First-principles data

Within r²SCAN, NbMoGaC (P-3m1, trigonal) is found to have a Bader partial charge averaged over Nb sites of 1.27 e, a Bader partial charge averaged over Mo sites of 0.85 e, a Bader partial charge averaged over Ga sites of -0.46 e and a Bader partial charge averaged over C sites of -1.66 e.